Simulation summary

| crystal | space group | system | functional | remark | lattice thermal conductivity at 300 K (free paths limited by boundaries to 20 nm) [W/(m K)] | lattice thermal conductivity at 300 K (free paths limited by boundaries to 100 nm) [W/(m K)] | lattice thermal conductivity at 300 K (free paths limited by boundaries to 1000 nm) [W/(m K)] |
|---|---|---|---|---|---|---|---|
| 4H-SiC | P63mc | interstitial H, 4H polytype, charge +1, no free-carrier scattering, 1e20 defects/cm³, averaged over directions | r²SCAN + T-matrix and Boltzmann transport | this method missed its lab check on dopants that give free carriers; the defect's scattering is probably a little low; rough, as an atom is too loosely held to be harmonic | 27.9 | 67.6 | 127 |